Computed values

the relaxation of a second structure type (r²SCAN) gives MnCN₂ [R3̄m, #166] a DFT bandgap difference (chalcopyrite minus original structure) of -0.50 eV and a volumetric change ΔV/V upon conversion to the chalcopyrite-type phase of -30.8 %.

the relaxation of a second structure type (r²SCAN+rVV10) gives HgAuTe2 [C2/m] a DFT bandgap difference (chalcopyrite minus original structure) of 0.00 eV and a volumetric change ΔV/V upon conversion to the chalcopyrite-type phase of 16.8 %.